Computed values

r2SCAN gives SrMg2F6 (P-31m) a strontium phonon band centre of 136 cm⁻¹, a magnesium phonon band centre of 360 cm⁻¹ and a fluorine phonon band centre of 287 cm⁻¹.